Simulation summary

## tetragonal YMn2Si2C in P4/mmm
r²SCAN results
bulk modulus B: 124 GPa

## hexagonal Y3AlN2 in P63/mmc
r²SCAN results
bulk modulus B: 109 GPa

## orthorhombic Sr4N2Se in Cmcm
r²SCAN results
bulk modulus B: 54 GPa

## V2Mn3CoGa2 in R3m
r²SCAN results
bulk modulus B: 113 GPa